DFT results

DFT (PBEsol) gives RuSrTeO6 in P-31c a magnetic moment per atom of 0.2 μB/atom.
DFT (r2SCAN) gives Ta2WCo5 in Pmmm an atomic volume of 13 A^3/atom.
HSE12s gives AuHgNi10 in C2/m (under +4.5% shear between [010] and [100]) a theoretical E_gap of 0.0 eV.
DFT (r2SCAN) gives NbFeBa2O6 in Fm-3m (remark: not the ground state) an atomic volume of 13 A^3/atom.
hybrid DFT (HSE06) predicts that Sc4Ru2NiGa in R-3m has a theoretical E_gap of 0.0 eV.
DFT (PBEsol) predicts that PbFe7 in I4/mmm has an E_form of 0.2 eV/atom.
DFT (PBEsol) gives BiTl2O5 in C2/c a D(E) averaged from about 0.4 eV below to about 0.4 eV above E_F of 0.208 states/eV per atom.
HSE06+D3(BJ) predicts that γ-H4NI has an E_form of -0.6 eV/atom. Experimentally, H4NI (Fm-3m) has a formation enthalpy of -201.4 kJ/mol (298 K).